Computed values

hexagonal CoAg (P-6m2) | DFT (PBE) | crystal density 9.486 g/cc | average nearest-neighbor distance 2.709 Å | unit cell dimension a 2.709 Å | c-axis length 4.594 Å | ⟨d⟩ from the Ag site to its 12 NNs 2.744 Å
LaScTa2O8 (C2) | MACE-MPA-0+D3(BJ) (machine-learned potential) | atomic volume 12.5 Å3/atom
tetragonal NbTi$_{2}$MoN$_{4}$ (P4/mmm) | MACE-MPA-0 (machine-learned potential) | lowest zone-center optical phonon frequency (negative if imaginary) -72.36 cm^-1
cubic LiCaIn$_{2}$ (F-43m) | DFT (PBEsol) | atomic volume 23.0 Å3/atom